Simulation summary

amorphous In-Zn-O with In:Zn = 1:2, O atom (bonded to 1 In and 4 Zn at 1.97 to 2.43 Å), pristine, quenched model 7
functional: HSE06 on r2SCAN geometries
remark: such values missed their lab check; a learned potential made the glass
nuclear quadrupole coupling constant C_Q of ¹⁷O: 2.65 MHz

amorphous InGaZnO4 (cooled at 270 K/ps), O atom (bonded to 1 In, 1 Ga and 2 Zn; 3.76 Å from the defect) at interstitial H (charge +1; as a hydroxyl; nearest metals Ga at 2.4 Å, Zn at 2.5 Å, Ga at 3.2 Å, Ga at 3.3 Å and In at 3.4 Å)
functional: HSE06 on r2SCAN geometries
remark: such values missed their lab check; a learned potential made the glass
nuclear quadrupole coupling constant C_Q of ¹⁷O: 2.74 MHz

amorphous In-Ga-O with In:Ga = 2:1, O atom (bonded to 4 In; 3.27 Å from the defect) at interstitial H (charge -1; as a hydroxyl; nearest metals Ga at 2.6 Å, In at 2.7 Å, In at 2.7 Å, In at 2.8 Å and Ga at 3.0 Å)
functional: r2SCAN
remark: such values missed their lab check; a learned potential made the glass; it may ionize in a larger cell; metals trap two of the electrons, and in HSE06 such forms are almost never as stable as charge +1
nuclear quadrupole coupling constant C_Q of ¹⁷O: 2.41 MHz
EFG asymmetry parameter η: 0.87

amorphous Ga-Zn-O with Ga:Zn = 2:1, O atom (bonded to 1 Ga and 2 Zn; 2.73 Å from the defect) at an O vacancy holding one H (charge -1; as H on metal; the missing O was bonded to 2 Ga and 1 Zn; nearest metals Ga at 1.8 Å, Ga at 1.9 Å, Ga at 3.1 Å, Ga at 3.1 Å and Zn at 3.3 Å)
functional: r2SCAN
remark: such values missed their lab check; a learned potential made the glass; metals trap two of the electrons; the sign means little, as η is near 1
nuclear quadrupole coupling constant C_Q of ¹⁷O: -4.65 MHz
EFG asymmetry parameter η: 0.94

amorphous In-Ga-O with In:Ga = 1:5, O atom (bonded to 3 Ga at 1.82 to 2.08 Å), pristine, quenched model 6
functional: r2SCAN
remark: such values missed their lab check; a learned potential made the glass
nuclear quadrupole coupling constant C_Q of ¹⁷O: 6.39 MHz
EFG asymmetry parameter η: 0.57

amorphous In-Ga-O with In:Ga = 1:2, O atom (bonded to 1 In and 2 Ga; 3.86 Å from the defect) at interstitial H (charge +1; as a hydroxyl; nearest metals Ga at 2.5 Å, In at 2.9 Å, In at 2.9 Å, Ga at 3.0 Å and Ga at 3.2 Å)
functional: r2SCAN
remark: such values missed their lab check; a learned potential made the glass; the structure isn't a minimum in HSE06
nuclear quadrupole coupling constant C_Q of ¹⁷O: 4.29 MHz
EFG asymmetry parameter η: 0.63

amorphous Ga-Zn-O with Ga:Zn = 1:5, O atom (bonded to 4 Zn at 1.90 to 2.32 Å), pristine, quenched model 3
functional: r2SCAN
remark: such values missed their lab check; a learned potential made the glass
nuclear quadrupole coupling constant C_Q of ¹⁷O: 2.83 MHz
EFG asymmetry parameter η: 0.35

amorphous In-Ga-Zn oxide (In:Ga:Zn = 1:3:6), O atom (bonded to 2 Ga and 1 Zn; 3.08 Å from the defect) (the lower in coupling of 2 such) at an O vacancy (charge +2; the missing O was bonded to 1 Ga and 3 Zn; nearest metals Ga at 2.0 Å, Zn at 2.1 Å, Zn at 2.7 Å, Zn at 2.8 Å and Ga at 3.4 Å)
functional: LAK on r2SCAN geometries
remark: such values missed their lab check; a learned potential made the glass
nuclear quadrupole coupling constant C_Q of ¹⁷O: 5.03 MHz

amorphous Ga-Zn-O with Ga:Zn = 1:1, O atom (bonded to 3 Ga; 2.37 Å from the defect) at an O vacancy holding one H (charge -1; as H on metal; the missing O was bonded to 2 Ga and 1 Zn; nearest metals Ga at 1.4 Å, Ga at 2.0 Å, Zn at 2.0 Å, Ga at 3.3 Å and Ga at 3.5 Å)
functional: LAK on r2SCAN geometries
remark: such values missed their lab check; a learned potential made the glass; metals trap two of the electrons; includes a lasting rearrangement of the glass
nuclear quadrupole coupling constant C_Q of ¹⁷O: 5.42 MHz

a-In–Ga–Zn–O with cation ratio In:Ga:Zn = 2:1:2, O atom (bonded to 2 In and 1 Ga at 1.85 to 2.07 Å), pristine, quenched model 6
functional: r2SCAN
remark: such values missed their lab check; a learned potential made the glass
nuclear quadrupole coupling constant C_Q of ¹⁷O: 4.79 MHz
EFG asymmetry parameter η: 0.38

a-In–Ga–Zn–O with cation ratio In:Ga:Zn = 1:4:1, O atom (bonded to 2 In and 2 Ga; 3.65 Å from the defect) at interstitial H (charge +1; as a hydroxyl; nearest metals Ga at 2.4 Å, Ga at 2.4 Å, Ga at 2.7 Å, In at 3.1 Å and Ga at 3.1 Å)
functional: r2SCAN
remark: such values missed their lab check; a learned potential made the glass
nuclear quadrupole coupling constant C_Q of ¹⁷O: -2.65 MHz
EFG asymmetry parameter η: 0.89

amorphous In-Ga-O with In:Ga = 3:1, O atom (bonded to 4 In at 2.08 to 2.25 Å), pristine, quenched model 5
functional: r2SCAN
remark: such values missed their lab check; a learned potential made the glass; the sign means little, as η is near 1
nuclear quadrupole coupling constant C_Q of ¹⁷O: 2.26 MHz
EFG asymmetry parameter η: 0.95

amorphous In-Ga-Zn oxide (In:Ga:Zn = 1:1:4), O atom (bonded to 1 In and 2 Zn; 3.07 Å from the defect) at an O vacancy (charge +2; the missing O was bonded to 1 In, 1 Ga and 2 Zn; nearest metals Zn at 2.6 Å, In at 2.6 Å, Ga at 2.7 Å, Zn at 2.8 Å and Ga at 3.2 Å)
functional: r2SCAN
remark: such values missed their lab check; a learned potential made the glass
nuclear quadrupole coupling constant C_Q of ¹⁷O: 5.51 MHz
EFG asymmetry parameter η: 0.81

amorphous In-Ga-Zn oxide (In:Ga:Zn = 2:3:1), O atom (bonded to 2 In, 1 Ga and 1 Zn; to 2 In and 1 Ga without the defect; 3.08 Å from the defect) at interstitial H (charge -1; as a hydroxyl; nearest metals Ga at 2.4 Å, Ga at 2.5 Å, In at 2.6 Å, Ga at 2.7 Å and In at 2.9 Å)
functional: r2SCAN
remark: such values missed their lab check; a learned potential made the glass; it may ionize in a larger cell; metals trap two of the electrons, and in HSE06 such forms are almost never as stable as charge +1
nuclear quadrupole coupling constant C_Q of ¹⁷O: 3.94 MHz
EFG asymmetry parameter η: 0.11

a-In–Ga–Zn–O with cation ratio In:Ga:Zn = 5:1:6, O atom (bonded to 1 In and 2 Zn; to 2 In and 2 Zn without the defect; 3.64 Å from the defect) at an O vacancy holding one H (charge -1; as H on metal; the missing O was bonded to 3 In and 1 Zn; nearest metals Zn at 1.7 Å, In at 1.9 Å, In at 2.7 Å, Zn at 3.1 Å and In at 3.2 Å)
functional: HSE06 on r2SCAN geometries
remark: such values missed their lab check; a learned potential made the glass; metals trap two of the electrons, and in HSE06 such forms are almost never as stable as charge +1
nuclear quadrupole coupling constant C_Q of ¹⁷O: 4.23 MHz

amorphous In-Ga oxide (In:Ga = 1:1), O atom (bonded to 1 In and 2 Ga; 1.57 Å from the defect) at interstitial H (charge +1; as a hydroxyl; nearest metals Ga at 2.3 Å, Ga at 2.4 Å, Ga at 2.7 Å, Ga at 2.8 Å and In at 2.9 Å)
functional: r2SCAN
remark: such values missed their lab check; a learned potential made the glass
nuclear quadrupole coupling constant C_Q of ¹⁷O: 3.35 MHz
EFG asymmetry parameter η: 0.34

amorphous Ga2O3, O atom (bonded to 3 Ga at 1.86 to 1.97 Å), pristine, quenched model 8
functional: HSE06 on r2SCAN geometries
remark: such values missed their lab check; a learned potential made the glass
nuclear quadrupole coupling constant C_Q of ¹⁷O: 5.91 MHz

a-In–Ga–Zn–O with cation ratio In:Ga:Zn = 1:2:1, O atom (bonded to 1 Ga and 3 Zn; 3.26 Å from the defect) at an O vacancy (charge 0; the missing O was bonded to 2 Ga and 2 Zn; nearest metals Ga at 1.3 Å, Zn at 1.8 Å, Zn at 2.0 Å, Ga at 2.4 Å and Ga at 3.2 Å)
functional: r2SCAN
remark: such values missed their lab check; a learned potential made the glass; includes a lasting rearrangement of the glass
nuclear quadrupole coupling constant C_Q of ¹⁷O: -3.06 MHz
EFG asymmetry parameter η: 0.57

amorphous Ga-Zn oxide (Ga:Zn = 1:2), O atom (bonded to 4 Zn; 2.46 Å from the defect) at an O vacancy (charge 0; the missing O was bonded to 1 Ga and 2 Zn; nearest metals Zn at 1.3 Å, Ga at 1.6 Å, Zn at 2.2 Å, Zn at 3.4 Å and Ga at 3.4 Å)
functional: HSE06 on r2SCAN geometries
remark: such values missed their lab check; a learned potential made the glass
nuclear quadrupole coupling constant C_Q of ¹⁷O: 3.91 MHz

a-In–Ga–Zn–O with cation ratio In:Ga:Zn = 3:1:1, O atom (bonded to 2 In, 1 Ga and 1 Zn; 3.07 Å from the defect) at an O vacancy (charge +2; the missing O was bonded to 3 In and 1 Zn; nearest metals In at 2.5 Å, In at 2.6 Å, Zn at 2.7 Å, In at 2.9 Å and In at 3.4 Å)
functional: HSE06 on r2SCAN geometries
remark: such values missed their lab check; a learned potential made the glass
nuclear quadrupole coupling constant C_Q of ¹⁷O: 2.32 MHz

a-In–Ga–Zn–O with cation ratio In:Ga:Zn = 1:1:2, O atom (bonded to 1 In, 1 Ga and 2 Zn; 3.94 Å from the defect) at interstitial H (charge -1; as a hydroxyl; nearest metals Zn at 2.5 Å, Zn at 2.6 Å, Ga at 2.7 Å, In at 2.9 Å and Zn at 3.0 Å)
functional: LAK on r2SCAN geometries
remark: such values missed their lab check; a learned potential made the glass; metals trap two of the electrons, and in HSE06 such forms are almost never as stable as charge +1; includes a lasting rearrangement of the glass
nuclear quadrupole coupling constant C_Q of ¹⁷O: 2.96 MHz

amorphous In-Zn-O with In:Zn = 1:3, O atom (bonded to 1 In and 3 Zn; 3.95 Å from the defect) at interstitial H (charge -1; as a hydroxyl; nearest metals Zn at 2.3 Å, Zn at 2.5 Å, Zn at 2.7 Å, In at 2.7 Å and In at 2.7 Å)
functional: HSE06 on r2SCAN geometries
remark: such values missed their lab check; a learned potential made the glass; it may ionize in a larger cell; metals trap two of the electrons, and in HSE06 such forms are almost never as stable as charge +1
nuclear quadrupole coupling constant C_Q of ¹⁷O: 2.30 MHz

amorphous In2O3, O atom (bonded to 4 In; 3.35 Å from the defect) at interstitial H (charge -1; as a hydroxyl; nearest metals In at 2.3 Å, In at 2.7 Å, In at 2.7 Å, In at 2.8 Å and In at 3.1 Å)
functional: LAK on r2SCAN geometries
remark: such values missed their lab check; a learned potential made the glass; it may ionize in a larger cell; metals trap two of the electrons, and in HSE06 such forms are almost never as stable as charge +1; includes a lasting rearrangement of the glass; the sign means little, as η is near 1
nuclear quadrupole coupling constant C_Q of ¹⁷O: -2.35 MHz

amorphous In-Ga-Zn oxide (In:Ga:Zn = 2:1:1), O atom (bonded to 3 In and 1 Ga; 2.59 Å from the defect) at an O vacancy holding one H (charge -1; as H on metal; the missing O was bonded to 1 In, 2 Ga and 1 Zn; nearest metals Ga at 1.6 Å, Ga at 1.6 Å, Zn at 2.1 Å, In at 2.1 Å and In at 3.7 Å)
functional: LAK on r2SCAN geometries
remark: such values missed their lab check; a learned potential made the glass; it may ionize in a larger cell; metals trap two of the electrons, and in HSE06 such forms are almost never as stable as charge +1
nuclear quadrupole coupling constant C_Q of ¹⁷O: -2.75 MHz

amorphous In-Zn-O with In:Zn = 5:1, O atom (bonded to 2 In and 1 Zn at 1.96 to 2.16 Å), pristine, quenched model 4
functional: HSE06 on r2SCAN geometries
remark: such values missed their lab check; a learned potential made the glass
nuclear quadrupole coupling constant C_Q of ¹⁷O: -4.30 MHz

a-In–Ga–Zn–O with cation ratio In:Ga:Zn = 5:1:3, O atom (bonded to 3 In and 1 Zn; 3.43 Å from the defect) at two interstitial H from a split H2 (charge 0; as one H on metal and a hydroxyl; the metals nearest to either H are Zn at 1.7 Å, Zn at 2.0 Å, In at 2.5 Å, In at 2.6 Å and In at 2.6 Å)
functional: r2SCAN
remark: such values missed their lab check; a learned potential made the glass
nuclear quadrupole coupling constant C_Q of ¹⁷O: 1.82 MHz
EFG asymmetry parameter η: 0.63

amorphous In-Zn-O with In:Zn = 2:1, O atom (bonded to 3 In; to 4 In without the defect; 2.76 Å from the defect) at an O vacancy holding one H (charge +1; as H on metal; the missing O was bonded to 3 In; nearest metals In at 1.7 Å, In at 2.0 Å, In at 3.3 Å, Zn at 3.5 Å and In at 3.6 Å)
functional: HSE06 on r2SCAN geometries
remark: such values missed their lab check; a learned potential made the glass; includes a lasting rearrangement of the glass
nuclear quadrupole coupling constant C_Q of ¹⁷O: 4.92 MHz

amorphous In-Zn-O with In:Zn = 1:1, O atom (bonded to 4 In; 3.37 Å from the defect) at interstitial H (charge -1; as a hydroxyl; nearest metals In at 2.6 Å, Zn at 2.6 Å, In at 2.6 Å, In at 2.9 Å and Zn at 2.9 Å)
functional: HSE06 on r2SCAN geometries
remark: such values missed their lab check; a learned potential made the glass; metals trap two of the electrons, and in HSE06 such forms are almost never as stable as charge +1; includes a lasting rearrangement of the glass
nuclear quadrupole coupling constant C_Q of ¹⁷O: 2.16 MHz

amorphous Ga-Zn-O with Ga:Zn = 5:1, O atom (bonded to 2 Ga and 1 Zn; 3.41 Å from the defect) at an O vacancy (charge 0; the missing O was bonded to 2 Ga and 1 Zn; nearest metals Ga at 1.6 Å, Ga at 1.6 Å, Zn at 2.3 Å, Ga at 2.9 Å and Ga at 3.2 Å)
functional: r2SCAN
remark: such values missed their lab check; a learned potential made the glass
nuclear quadrupole coupling constant C_Q of ¹⁷O: 5.98 MHz
EFG asymmetry parameter η: 0.17

a-In–Ga–Zn–O with cation ratio In:Ga:Zn = 10:1:1, O atom (bonded to 4 In; 3.57 Å from the defect) at an O vacancy with one H 2.6 Å away (charge -1; as H on metal; the missing O was bonded to 3 In; the metals nearest to the vacant site are In at 1.9 Å, In at 2.2 Å, In at 2.3 Å, In at 2.9 Å and Zn at 3.2 Å)
functional: HSE06 on r2SCAN geometries
remark: such values missed their lab check; a learned potential made the glass; it may ionize in a larger cell; metals trap two of the electrons, and in HSE06 such forms are almost never as stable as charge +1
nuclear quadrupole coupling constant C_Q of ¹⁷O: 1.27 MHz

amorphous In-Zn oxide (In:Zn = 1:5), O atom (bonded to 4 Zn; 2.47 Å from the defect) at an O vacancy with one H 2.2 Å away (charge -1; as H on metal; the missing O was bonded to 4 Zn; the metals nearest to the vacant site are Zn at 1.6 Å, Zn at 1.6 Å, Zn at 1.9 Å, Zn at 2.3 Å and Zn at 3.4 Å)
functional: LAK on r2SCAN geometries
remark: such values missed their lab check; a learned potential made the glass; it may ionize in a larger cell; metals trap two of the electrons, and in HSE06 such forms are almost never as stable as charge +1
nuclear quadrupole coupling constant C_Q of ¹⁷O: 1.75 MHz

a-In–Ga–Zn–O with cation ratio In:Ga:Zn = 3:2:1, O atom (bonded to 1 In, 2 Ga and 1 Zn; 3.03 Å from the defect) at interstitial H (charge -1; as a hydroxyl; nearest metals Ga at 2.4 Å, Ga at 2.5 Å, Zn at 2.5 Å, In at 2.7 Å and In at 2.7 Å)
functional: r2SCAN
remark: such values missed their lab check; a learned potential made the glass; it may ionize in a larger cell; metals trap two of the electrons, and in HSE06 such forms are almost never as stable as charge +1
nuclear quadrupole coupling constant C_Q of ¹⁷O: -2.67 MHz
EFG asymmetry parameter η: 0.75